r2SCAN gives a Si vacancy near the interface of SiO2 on Si0.75Ge0.25(110) strained to Si (2.6 Å into the Si0.75Ge0.25 from interface 2, at a site bonded to 2 Ge + 2 Si) (remark: one site in one model; one charge is only metastable; the same calculation in HSE06 missed its lab check) a thermodynamic charge transition level ε(-1/-2) referenced to the Si0.75Ge0.25 valence band maximum of 0.66 eV.